Computed values

crystal	symmetry	case	method	remark	result
cleavage of free Ru(CO)2(N2)⁺ into Ru(CO)2 and N2 with the charge remaining on Ru(CO)2	-	-	ωB97M-V//ωB97X-D3(BJ)	not checked against measurements; unsure, as CCSD(T) disagrees	dissociation energy at 0 K 0.97 eV
Y-substituted wurtzite GaN (4.17% cation-site substitution)	-	unstressed, one Ga46Y2N48 SQS, uniform polarity inversion across the flat-layer hexagonal state	PBEsol	-	spontaneous polarization (half the charge switched along c) 130.9 μC/cm²
amorphous SiO2 with 4.1 OH per nm²	-	reaction O-[C3H9Si]* + Ru(EtCp)2 → O-Ru(EtCp)* + [C3H9Si]EtCp (Ru(EtCp)2 = bis(ethylcyclopentadienyl)ruthenium) at a full inhibitor layer of hexamethyldisilazane (bound by SiMe3(NHSiMe3) + H* → SiC3H9* + SiC3H11N; 2.8 per nm²), less one molecule per cell,, 1.45 nm² cell	optB88-vdW//r2SCAN+rVV10	not checked against measurements; one patch of a glass that a learned potential made; the slab has a lower form	reaction energy (from the separated reactants to the adsorbed products) 2.35 eV
AlSb	-	sodium interstitial, using elemental reference phases for the atomic chemical potentials	r2SCAN+rVV10 with HSE06 band edges	a lower state may be missing; not checked against measurements	formation energy with Fermi level in mid gap 0.20 eV; most stable charge with Fermi level in mid gap 1 e
two-atom system of uncharged O and Mn in free space	-	state: lowest found, ratio: interaction energy / unscreened nuclear repulsion energy	scalar-relativistic r2SCAN	not checked against measurements	screening function (0.4 Å apart) 0.116; screening function (0.45 Å apart) 0.0933; screening function (0.5 Å apart) 0.0735; screening function (0.6 Å apart) 0.0448; screening function (0.7 Å apart) 0.0276; screening function (0.8 Å apart) 0.0174
antiferrodistortive SrTiO3	-	vacant titanium site, charge -1, spin 1/2, about C1 symmetry, nucleus: O with 1 O at 1.32 Å and 2 Sr at 2.49 to 2.50 Å, part of the defect and with the most spin	PBEsol on HSE06 geometries	this charge is never the stable one; the state is in doubt; some of the distortion may be the host's own	isotropic ¹⁷O hyperfine coupling a -23.0 MHz; axial ¹⁷O hyperfine coupling b (A∥ = a + 2b) -78.3 MHz; quadrupole coupling eQVzz/h of ¹⁷O 14.8 MHz; net spin on the atom (in its Voronoi cell) 0.469 electrons
a-WO3 with 4.1 OH/nm² (W native oxide model)	-	tricarbonyl(trimethylenemethane)ruthenium adsorbed on a full inhibitor layer of (dimethylamino)trimethylsilane (bound by SiMe3(NMe2) + H* → SiC3H9* + C2H7N; 2.7 per nm²), less one molecule per cell,, 1.46 nm² periodic slab, gas held at 10 Pa	transition-state theory on HSE06-D3(BJ)//r2SCAN+rVV10	not checked against measurements; one patch of a glass that a learned potential made; with estimated vibrations	log10 of the equilibrium fractional coverage by the intact molecule, ignoring reactions (250 °C) -6.6
In-Ga-Zn oxide (amorphous, 2:1:1 metal atomic ratio)	-	O vacancy (charge +1; the missing O was bonded to 1 In, 1 Ga and 1 Zn; nearest metals Zn at 1.7 Å, Ga at 2.0 Å, In at 2.2 Å, Ga at 2.8 Å and Zn at 3.5 Å)	HSE06	not checked against measurements; a learned potential made the glass; it may ionize in a larger cell	energy relative to the mean of the two neighbouring charge states (positive if this form is never stable) 0.81 eV
β-Si3N4	-	selenium dopant on a nitrogen site, nitrogen site having 3 silicon neighbours, mean distance 1.74 Å, excess of spin-up over spin-down worth 1 μB at charge -2 and 0 μB at charge -3	DD-r2SCAN	it has rearranged away from the named sites; one charge is never the lowest (negative U)	mass-weighted displacement ΔQ between the charge states (-2/-3) 7.10 amu^½ Å; largest displacement of an atom between the charge states (-2/-3) 0.61 Å
TaC	No. 225	vacancy-mediated migration of nickel, occupying the C lattice site, associated with a missing C atom	PBEsol on r2SCAN geometries	not checked against measurements	solute-vacancy binding energy (positive if they attract) 0.08 eV
aqueous cleavage of the Si-N bond of Si(OPO(OH)2)(OH)2-NHSiH3 (a cluster model of nitride in phosphoric acid) by H3PO4	-	extra explicit waters: 3, etchant: 1 M, mechanism: associative	ωB97M-V/SMD//B3LYP-D4	this method missed its lab check; the change with temperature is unreliable; ωB97M-V's Si-N barriers are far below those from measured etch rates	Gibbs energy barrier at 80 °C (largest rise from the reactants or any minimum reached first) 33.6 kJ/mol; log10 of the Eyring rate per bond in s⁻¹ (80 °C, 1 mol/L of etchant) 7.9; Gibbs energy barrier at 160 °C (largest rise from the reactants or any minimum reached first) 40.0 kJ/mol; log10 of the Eyring rate per bond in s⁻¹ (160 °C, 1 mol/L of etchant) 8.1
displacement of one H2O from [Ru(H2PO4)(H2O)5]²⁺(aq) by H2PO4⁻(aq) to form [Ru(H2PO4)2(H2O)4]⁺(aq)	-	ligand, in any protonation state: phosphate	PBE0-D3(BJ)/SMD//B3LYP-D4 with no outer waters	the same calculation in ωB97M-V/SMD missed its lab check; the method's mean absolute error on like measurements is 8.8 log units	log10 of the binding constant at 25 °C 11.9
solid Cu3(C5H7N2)3 (C5H7N2 has SMILES Cc1cc(C)[n-]n1)	-	molecular crystal, space group P-1, 2 formula units per primitive cell	rev-vdW-DF2	-	density 1.837 g/cm³
an adlayer of NH on Si-terminated C54-TiSi2(111)	-	1.36 nm² cell	r2SCAN+rVV10//rev-vdW-DF2	not checked against measurements	mean formation energy per adsorbate (0.7 per nm², against NH3(g) and H2(g)) -0.44 eV
Ca and Ti co-doped wurtzite GaN (8.33% and 8.33% of cation sites, respectively)	-	(0001) thin film under +2% biaxial strain, one quasirandom Ga40Ca4Ti4N48 supercell	r2SCAN+rVV10	-	density 5.441 g/cm³; effective polar phonon frequency (perpendicular to c) 500 cm-1; effective polar phonon frequency (along c) 458 cm-1
the reaction CH3CH2CH3* → CH3CH2CH2* + H* on Ru(10-15)	-	-	RPBE//rev-vdW-DF2	-	energy of the transition state relative to the gas-phase reactant 0.87 eV
GaAs	No. 216	Zn substituting for Ga at the (111) coherent twin boundary, rotation-type twin, total supercell charge -1	r2SCAN (VASP)	not checked against measurements; uncertain by about 0.005 eV from the potential step across the fault	segregation energy (on the site nearest the fault plane, negative if bound, from the side of the polar fault on which the guest's energy is lower) 0.004 eV; segregation energy (on the lowest site near the fault, negative if bound, from the side of the polar fault on which the guest's energy is lower) -0.001 eV
B-substituted wurtzite Ga0.75Sc0.25N (8.33% cation-site substitution)	-	unstressed, one Ga32Sc12B4N48 SQS, uniform polarity inversion across the flat-layer hexagonal state	HSE06 on r2SCAN+rVV10 geometries	not checked against measurements	switching barrier 261.4 meV per formula unit
the aqueous cleavage of the Si-H bond of Si(OSiH3)3-H (a cluster model of silicon's native oxide) by H2F3⁻	-	3 further explicit waters, etchant at 1 mol/L, an alternative to the lowest path found, associative path	PBE0-D3(BJ)/SMD//B3LYP-D4	this method missed its lab check	Gibbs energy barrier at 25 °C (largest rise from the reactants or any minimum reached first) 79.4 kJ/mol
a Si dangling bond (backed by three C) near the interface of SiO2 on the polar faces of 4H-SiC	-	0.8 Å into the 4H-SiC from interface 1, the Si face, (0001), of 4H-SiC against SiO2, total charge 0, reaction: Si• + NH3 → Si-NH2 + H	r2SCAN + transition-state theory with a kT/h prefactor	one path at one site in one model; an end point may not be fully relaxed; more than one step, with one saddle converged; not checked against measurements	log10 of the zero-point-corrected reverse rate per second (at 125 °C) 7.7; log10 of the zero-point-corrected reverse rate per second (at 400 °C) 10.0
amorphous GaZnO_x (Ga/Zn = 1/5)	-	O atom (bonded to 4 Zn; 2.92 Å from the defect) at interstitial H (charge -1; as H on metal; nearest metals Zn at 1.7 Å, Zn at 2.0 Å, Zn at 2.2 Å, Zn at 3.0 Å and Ga at 3.2 Å)	HSE06 on r2SCAN geometries	such values missed their lab check; a learned potential made the glass; usually not the lowest form at this charge	quadrupole coupling C_Q of ¹⁷O 1.61 MHz
Dy2O3	No. 206	magnesium interstitial, optimal growth conditions for doping, Mg at 0 eV on a chemical-potential scale where the pure element is 0	r2SCAN with HSE06 band edges	a lower state may be missing; the guest's 4f shell is frozen; not checked against measurements	formation energy with Fermi level at valence band top (charge +2) -5.64 eV; formation energy with Fermi level in mid gap -0.19 eV
InGaZnO4	No. 10	vacancy–vacancy defect pair (Va_Zn–Va_O), Ga and Zn ordered in rows, charge +1, spin 1/2, on the O site with 2 Ga and 2 Zn at a mean 1.99 Å, about C1 symmetry, nucleus: In with 6 O at 2.13 to 2.23 Å, 2.22 Å from the atom with the most spin	PBEsol on HSE06 geometries	-	quadrupole coupling eQVzz/h of ¹¹⁵In 191 MHz; net spin on the atom (in its Voronoi cell) -0.004 electrons
clean Mo(110)	-	reaction pyrrole → C4H4N* + H* (by C-H scission), 1.12 nm² supercell	rev-vdW-DF2//r2SCAN+rVV10	r2SCAN+rVV10 missed its lab check on barriers	activation barrier (from the adsorbed state) 0.84 eV; transition-state energy (relative to the separated reactants) -1.42 eV
Pca2_1 ZrO2(111) ferroelectric capacitor with W(111) electrodes under short-circuit boundary conditions	-	6 cation planes thick, bcc W strained to fit the film, abrupt single-domain model, polarization counted from cubic fluorite, at the interface that the polarization points toward	r2SCAN+rVV10	not checked against measurements; the electrode is strained by up to 7.2%	areal density of contacts from the film's O to the electrode's W 6.6 per nm²; shortest length of contacts from the film's O to the electrode's W 1.98 Å; mean length of contacts from the film's O to the electrode's W 2.00 Å; areal density of contacts from the film's Zr to the electrode's W 28.4 per nm²; shortest length of contacts from the film's Zr to the electrode's W 3.07 Å; mean length of contacts from the film's Zr to the electrode's W 3.52 Å
rocksalt-structured AlN with substitutional Er at a cation fraction of 41.7%	-	fully relaxed Al28Er20N48 supercell, one special quasi-random structure	LDA	not checked against measurements	lattice constant a 4.441 Å
HfCl4/m-HfO2(-111) (clean surface)	-	adsorbed without dissociation, 0.76/nm²	r2SCAN+rVV10	partly dissociated, with a bond stretched by over 18%	shortest bond from adsorbate Cl to surface Hf 2.73 Å; shortest bond from adsorbate Hf to surface O 1.99 Å; largest change in Hf-Cl bond length on adsorption 0.452 Å
adlayer of AlCl on the Al termination of Al3Ta(110)	-	surface cell area 1.4 nm²	optB88-vdW//rev-vdW-DF2	not checked against measurements	mean adsorption energy per adsorbate (negative if bound) (4.3 per nm²) -1.86 eV; mean adsorption energy per adsorbate (negative if bound) (5.7 per nm²) -1.87 eV; mean adsorption energy per adsorbate (negative if bound) (8.6 per nm²) -1.84 eV; mean adsorption energy per adsorbate (negative if bound) (10.0 per nm²) -1.72 eV; mean adsorption energy per adsorbate (negative if bound) (12.9 per nm²) -1.31 eV
a-Al2O3 (7.2 OH/nm²)	-	F atom (bonded to Al of the surface) of reacted HF (split into F (on Al) and H (on O)), surface concentration Γ = 0.90 nm⁻²	r2SCAN on r2SCAN+rVV10 geometries	one small patch, and a learned potential made the glass; the surface is metastable, as it has a lower form; other products may be lower	Bader charge of F (ground state) -0.87 e; Bader charge of F (with the core hole, counting its charge) 0.00 e; adsorbate's gain of Bader electrons with the core hole (which overstates the charge transfer) 0.14
GaP(001)-(2×2), H-covered	-	reaction In(CH3)3(g) + H* → In(CH3)2* + CH4(g) (exchange with a surface group; the molecule's C atom bonds to the surface group's H atom, and the rest of the molecule stays on the surface) at a surface P atom, a single H on every dimer, surface cell of 1.18 nm²	RPBE//r2SCAN+rVV10	not checked against measurements	activation barrier (from the adsorbed state) 0.53 eV; transition-state energy (relative to the separated reactants) 0.64 eV; reverse barrier (from the adsorbed products) 1.58 eV; overall barrier (largest rise from any state to a later one, desorption included) 0.64 eV
nitrogen substituting for oxygen in amorphous indium gallium oxide with In:Ga = 2:1	-	O site with d(O–Ga) = 1.83 Å and d(O–In) = 2.03, 2.11 Å in the defect-free cell	HISS	a learned potential made the glass; not checked against measurements, and a related check on crystals missed; one site in one model	reaction energy of filling the O vacancy (negative if favourable) (from ½N2, charge 0 when empty and -1 when filled, Fermi level at the conduction band minimum) 0.28 eV; reaction energy of filling the O vacancy (negative if favourable) (from ½N2, charge +2 when empty and -1 when filled, Fermi level at the conduction band minimum) 0.13 eV
gaseous Hf(N(CH3)2)4	-	partial pressure 10 Pa in 100 Pa of N2	unimolecular rate theory on r2SCAN-D4//PBE0-D3(BJ)	the same calculation in ωB97M-V missed its lab check on main-group rates	log10 of the total one-step unimolecular decomposition rate in s⁻¹ (100 °C) -12.0; log10 of the total one-step unimolecular decomposition rate in s⁻¹ (200 °C) -6.8; log10 of the total one-step unimolecular decomposition rate in s⁻¹ (300 °C) -3.2; log10 of the total one-step unimolecular decomposition rate in s⁻¹ (400 °C) -0.4; temperature at which the total one-step unimolecular decomposition rate reaches 0.01 s⁻¹ 340 °C